Simulation summary

When MgZrGa2 (space group P4/mmm) is calculated with DFT-r2SCAN, the shear modulus is 66 GPa and the Young's modulus is 160 GPa.
We ran r2SCAN+rVV10 on 1L-SnSe2 supported on TaC(100) (remark: the sheet didn't stay whole) and found that its unrelaxed work of separation is 1.31 J/m², its spacing is 2.70 Å, its work function of the contact is 3.68 eV and its change of vacuum level on adding the sheet is 1.37 eV.
When Ag(100) (Fm-3m) deposited on BaHBr(001) (P4/nmm) is calculated with r2SCAN+rVV10 with HSE06 band edges (remark: this method failed a lab check: a barrier's change between two metals on one substrate), the electron barrier is 1.68 eV and the hole barrier is 2.40 eV.
We ran r2SCAN+rVV10 on Bi2Te2Se(0001) (R-3m) on top of InP(111)A (F-43m), fit 2 and found that its work of separation is 0.384 J/m², its shortest distance across is 3.20 Å and its interface dipole is -0.400 eV.
We ran r2SCAN+rVV10 with HSE06 band edges on 1L-GaSe supported on Ir(111) (remark: this method failed a lab check: a barrier's change between two contacts, against spectra) and found that its electron barrier is 0.985 eV and its hole barrier is 2.00 eV.
We ran DFT-r2SCAN on CdNi on amorphous HfO2 (remark: a learned potential made the glass) and found that its work function of the parted electrode is 3.93 eV and its unrelaxed work of separation is 0.696 J/m².
We ran r2SCAN+rVV10 on La3MgBi5 (11-20) (space group P63/mcm, hexagonal) and found that its work function is 3.8 eV.
We ran r2SCAN+rVV10 on Al(111) (Fm-3m) on top of InP(111)A (F-43m), fit 4 (remark: this method failed a lab check: work of separation) and found that its work of separation is 1.23 J/m².
When Pt(100) (Fm-3m) on top of BaO(100) (Fm-3m) is calculated with r2SCAN+rVV10, the shortest distance across is 2.21 Å and the interface dipole is 4.09 eV.
When AlAs1−xSbx (x = 0.4375)/Zn0.125Mg0.875S0.625Te0.375, pseudomorphic on InP(110) is calculated with HSE06 + SOC (remark: this method failed a lab check: barrier for electrons), the electron barrier from the first layer into the second is -0.0420 eV.
When LiF(100) (Fm-3m) on top of Cu2ZnSnS4(001) (I-4), fit 2 is calculated with r2SCAN+rVV10, the work of separation is 0.406 J/m², the shortest distance across is 2.05 Å and the interface dipole is -1.01 eV.
We ran DFT-r2SCAN on the a-HfO2–CaNi interface (remark: a learned potential made the glass; this method failed a lab check: effective work function on HfO₂) and found that its effective work function is 3.30 eV.
When Si(111) (Fd-3m) on top of SiO2(101) (P41212) is calculated with r2SCAN+rVV10, the shortest distance across is 1.65 Å and the interface dipole is -2.19 eV.
We ran r2SCAN+rVV10 with HSE06 band edges on Cu2O(110) (Pn-3m) on a Mg2NF(001) (I41/amd) substrate and found that its valence offset (film less substrate) is 0.736 eV and its conduction offset (film less substrate) is -0.985 eV.
We ran r2SCAN+rVV10 on the 2D heterostructure PtSeS/GaGeTe and found that its binding energy is 13.7 meV/Å², its spacing is 3.59 Å and its interface dipole is 0.228 eV.
We ran DFT-r2SCAN on the Ta/InGaP2(110) interface and found that its interface energy is -0.522 J/m².
When the 2D heterostructure PbO/MoxW1−xSe2 (x = 0.75) is calculated with HSE06 with r2SCAN's spin-orbit shift, the calculated lower sheet's gap is 1.78 eV and the calculated upper sheet's gap is 3.56 eV.
We ran DFT-r2SCAN on DyAl3 (space group Pm-3m, cubic) and found that its formation energy is -0.5 eV/atom.
When AlInAs2(100) (P-4m2) [zincblende (110)] on a SrF2(110) (Fm-3m) substrate is calculated with r2SCAN+rVV10 with HSE06 band edges, the valence offset (film less substrate) is 6.21 eV and the conduction offset (film less substrate) is -1.46 eV.
We ran r2SCAN+rVV10 on the N-terminated ε-TaN-type TaN(11−21)/Fe(110) interface and found that its work of separation is 3.38 J/m², its work of adhesion (at most twice the metal's surface energy) is 3.38 J/m², its contact angle is 79.1 degrees and its spacing is 1.43 Å.
When the baddeleyite-type HfO2(111)/TiAl(101) interface is calculated with r2SCAN+rVV10 with HSE06 band edges, the electron barrier is 1.29 eV.
When FePd(100) (P4/mmm) on top of V3Ge(110) (Pm-3n) is calculated with r2SCAN+rVV10, the work of separation is 4.81 J/m², the shortest distance across is 2.34 Å and the contact potential is 0.287 eV.
When TiAl(110) (P4/mmm) on top of ZrO2(001) (P42/nmc) is calculated with r2SCAN+rVV10, the shortest distance across is 1.89 Å and the interface dipole is 0.0107 eV.
When Ga3PO7(11-20) (R3m) on a CaF2(111) (Fm-3m) substrate is calculated with r2SCAN+rVV10 with HSE06 band edges, the valence offset (film less substrate) is 1.82 eV and the conduction offset (film less substrate) is -2.21 eV.